Calculated properties

With r²SCAN+rVV10 with HSE06 band edges, we obtain for monoclinic As2S3(010) contacted by fcc Ag(100) (remark: this method failed a lab check: a barrier's change between two metals on one substrate) an n-type SBH of 1.07 eV and a p-type SBH of 1.63 eV.